Computed values

| Formula | Symmetry | System | Theory | Result |
|---|---|---|---|---|
| AlAg3 | P63/mmc | - | DFT-r2SCAN | transport spin polarisation P_t (negative for minority spin) 0.00 %; ħω_p (minimum over directions) 7.49 eV; plasma frequency maximized over polarization directions 8.78 eV; resistivity × mean free path (ρλ) 9.5 10⁻¹⁶ Ω m²; product of bulk resistivity and mean free path along the most favourable axis 8.1 10⁻¹⁶ Ω m²; resistivity scaling figure of merit ρ_0 × λ (worst axis) 10.4 10⁻¹⁶ Ω m² |
| Y4IrTe | Pnma | (203) surface | DFT-r2SCAN | E_surf 0.86 J/m^2 |
| AgCuHgSiS4 | Pc | - | DFT-HSE06 | calculated min. direct gap 1.64 eV |
| Y3Ge4 | Cmcm | - | DFT-r2SCAN | hyperbolic bandwidth 0.00 eV; CIELAB chroma C*_ab 4; CIE 1976 lightness (L*) 76; a* (+ red, − green) 4; CIELAB b* -1; lowest principal plasma energy 2.57 eV |
| NdScSi | I4/mmm | - | r²SCAN+rVV10 | ΔH_f -0.72 eV atom⁻¹ |
| Zn4Hf | Imma | - | Meep, on r²SCAN | ER of the wire-grid polarizer (WGP) at 193 nm 14.3 dB; optical transmission through the wire-grid polarizer (WGP) at 193 nm 32 % |
| MoW6 | R-3 | (21-31) surface plane | DFT-r2SCAN | E_surf 3.48 J/m^2 |
| OsLa4Si | P21/m | - | DFT-r2SCAN | compression modulus 48 GPa |